Calculated properties

Calculations on the aqueous equilibrium [Mo(H2O)6]³⁺ + Cl⁻ ⇌ [MoCl(H2O)5]²⁺ + H2O with LC-ωPBE-D3(BJ)/SMD//B3LYP-D4 with no outer waters (remark: the same calculation in ωB97M-V/SMD missed its lab check; the method's mean absolute error on like measurements is 8.8 log units) yield a log10 of the complex formation constant at 25 °C of 12.0. Calculations on [Au(H2O)2]⁺(aq) + NH3(aq) ⇌ [Au(NH3)(H2O)]⁺(aq) + H2O with PBE0-D3(BJ)/SMD//B3LYP-D4 with 12 explicit outer waters (remark: the same calculation in ωB97M-V/SMD missed its lab check; the method's mean absolute error on like measurements is 2.2 log units) yield a log10 of the complex formation constant at 25 °C of 9.5. Calculations on the aqueous equilibrium [Cu(H2O)6]²⁺ + C6H5O7³⁻ ⇌ [Cu(C6H5O7)(H2O)3]⁻ + 3 H2O (ligand, in any protonation state: citrate) with r2SCAN-D4/SMD//B3LYP-D4 with no outer waters (remark: the same calculation in ωB97M-V/SMD missed its lab check; the method's mean absolute error on like measurements is 8.8 log units) yield a log10 of the complex formation constant at 25 °C of 24.2. Calculations on the complexation equilibrium [Cu(H2O)6]²⁺ + H2NSO3⁻ ⇌ [Cu(H2NSO3)(H2O)5]⁺ + H2O in water (ligand, in any protonation state: sulfamate) with PBE0-D3(BJ)/SMD//B3LYP-D4 with no outer waters (remark: the same calculation in ωB97M-V/SMD missed its lab check; the method's mean absolute error on like measurements is 8.8 log units) yield a log10 of the complex formation constant at 25 °C of 5.1. With ωB97M-V/SMD//B3LYP-D4 with 12 explicit outer waters plus a DLPNO-CCSD(T) correction found without them, we obtain for [In(H2O)6]^3+ + C2H4N4 <=> [In(C2H4N4)(H2O)5]^3+ + H2O (aqueous) (ligand, in any protonation state: 3-amino-1,2,4-triazole) (remark: the same calculation in ωB97M-V/SMD missed its lab check; the method's mean absolute error on like measurements is 2.3 log units) a log10 of the complex formation constant at 25 °C of 3.5. With r2SCAN-D4/SMD//B3LYP-D4 with 12 explicit outer waters, we obtain for the solution equilibrium Cl^- + [Co(H2O)6]^3+ <=> [CoCl(H2O)5]^2+ + H2O with water as the solvent (remark: the same calculation in ωB97M-V/SMD missed its lab check; the method's mean absolute error on like measurements is 1.9 log units) a log10 of the complex formation constant at 25 °C of 1.0. Calculations on the formation of [Mg(C2H4NO2)(H2O)4]⁺ from [Mg(H2O)6]²⁺ and C2H4NO2⁻ with release of 2 H2O in aqueous solution (ligand, in any protonation state: glycinate) with r2SCAN-D4/SMD//B3LYP-D4 with no outer waters (remark: the same calculation in ωB97M-V/SMD missed its lab check; the method's mean absolute error on like measurements is 8.8 log units) yield a log10 of the complex formation constant at 25 °C of 8.3. Calculations on the formation of [Ni(C2H3N3)(H2O)5]²⁺ from [Ni(H2O)6]²⁺ and C2H3N3 in aqueous solution with release of H2O (ligand, in any protonation state: 1,2,3-triazole) with r2SCAN-D4/SMD//B3LYP-D4 with no outer waters (remark: the same calculation in ωB97M-V/SMD missed its lab check; the method's mean absolute error on like measurements is 8.8 log units; a structure keeps a stray imaginary mode) yield a log10 of the complex formation constant at 25 °C of 2.6. With ωB97M-V/SMD//B3LYP-D4 with 12 explicit outer waters, we obtain for the formation of [Pt(C3H4N2)(H2O)3]²⁺ from [Pt(H2O)4]²⁺ and C3H4N2 in aqueous solution with release of H2O (ligand, in any protonation state: pyrazole) (remark: this method missed its lab check; the method's mean absolute error on like measurements is 1.8 log units) a log10 of the complex formation constant at 25 °C of 11.5 and a standard free energy of reaction (ΔG°_r, 25 °C) of -65.7 kJ/mol. Calculations on ligand exchange in water ([Co(H2PO4)(H2O)5]⁺ + H2PO4⁻ ⇄ [Co(H2PO4)2(H2O)4] + H2O) (ligand, in any protonation state: phosphate) with ωB97M-V/C-PCM//B3LYP-D4 with no outer waters (remark: the same calculation in ωB97M-V/SMD missed its lab check) yield a log10 of the complex formation constant at 25 °C of 10.3. Calculations on the conversion of [Ba(H2O)9]²⁺ to dissolved [Ba(C2H6O7P2)(H2O)6] in water with uptake of one C2H6O7P2²⁻ and loss of 3 H2O (ligand, in any protonation state: 1-hydroxyethane-1,1-diphosphonate) with PBE0-D3(BJ)/SMD//B3LYP-D4 with no outer waters (remark: the same calculation in ωB97M-V/SMD missed its lab check; the method's mean absolute error on like measurements is 8.8 log units) yield a log10 of the complex formation constant at 25 °C of 9.8. Calculations on the formation of [Mn(C2H3N3)(H2O)5]²⁺ from [Mn(H2O)6]²⁺ and C2H3N3 in aqueous solution with release of H2O (ligand, in any protonation state: 1,2,4-triazole) with r2SCAN-D4/SMD//B3LYP-D4 with no outer waters (remark: the same calculation in ωB97M-V/SMD missed its lab check; the method's mean absolute error on like measurements is 8.8 log units) yield a log10 of the complex formation constant at 25 °C of -0.2.